Calculated properties

single Ru adatom on Cu(100) with Pt in a quarter of its top layer
functional: GGA-PBEsol
remark: the same calculation in r2SCAN+rVV10 missed its lab check on metal adatoms; the adatom is metastable, as it's lower once it enters or rearranges the surface; the added element's arrangement is assumed
energy of adsorption from the free atom (negative for stable adsorption): -4.671 eV